Calculated properties

| compound | case | theory | remark | result |
|---|---|---|---|---|
| Be diffusion along the coincidence interface of Rh(111) with Ti-terminated TiN(111) | matched at 16:13 surface cells, rotated by 13.9°, TiN strained by -0.4% and -0.4% | DFT-PBEsol | the same calculation in r2SCAN missed its lab check; an idealized interface; metastable, as the host can rebuild around the defect | migration barrier of the pair of substitutional Be and a vacancy on Rh sites (along [-101]) 1.73 eV; migration barrier of the pair of substitutional Be and a vacancy on Rh sites (along [1-21]) 1.73 eV |
| Be diffusion in bulk Rh | - | DFT-PBEsol | the same calculation in r2SCAN missed its lab check | migration barrier of the pair of substitutional Be and a vacancy on Rh sites 1.32 eV; migration barrier of the Be interstitial or interstitialcy 2.37 eV |